First-principles data

Crystal; Symmetry; Case; Theory; Remark; Result
Zr2Ni3CuGa2; P3m1; tin substitutional on gallium (next to 3 Cu and 3 Ni), 1 in 8; PBEsol; -; density of states within about 0.4 eV of the Fermi level 0.582 states/eV per atom
MnFeCoPd8; Cm; -; PBEsol; doubtful; "density of states within about 0.4 eV of the Fermi level 0.957 states/eV per atom; spin polarisation near the Fermi level -22.97 %; largest spin moment on one atom 3.724 μB; energy of mixing from Fe2CoPd8 and Mn2CoPd8 in the C2/m structure -0.178 meV/atom"
ZrInSn; Cmcm; neutral In vacancy, 36-atom cell; PBEsol; -; density of states within about 0.4 eV of the Fermi level 0.499 states/eV per atom
Ti4GeC2Bi; P-6m2; neutral titanium on the bismuth site, 32-atom cell; r²SCAN; -; density of states within about 0.4 eV of the Fermi level 0.575 states/eV per atom
3R-TaSe2; -; bismuth substitutional on tantalum, 25% Bi; r²SCAN+D3(BJ); -; density of states within about 0.4 eV of the Fermi level 0.303 states/eV per atom
Y3ZrIr8; Cm; scandium substitutional on yttrium (next to 12 Ir, 1 Y and 3 Zr), 1 in 9; r²SCAN; -; density of states within about 0.4 eV of the Fermi level 0.692 states/eV per atom
Ta2W3S5Se5; Cm; phosphorus substitutional on selenium (site 1 of 5), 1 in 15; rVV10; -; density of states within about 0.4 eV of the Fermi level 0.359 states/eV per atom
TbFe2Si2; I4/mmm; gallium substitutional on silicon, 1 in 10; PBEsol; not the ground state; "density of states within about 0.4 eV of the Fermi level 1.828 states/eV per atom; spin polarisation near the Fermi level -62.33 %; net spin moment of the cell 33.21 μB; largest spin moment on one atom 5.961 μB"